PBE predicts that cubic LaBaAgTeO6 (F-43m, no. 216) has a V/N of 15 Å³ per atom.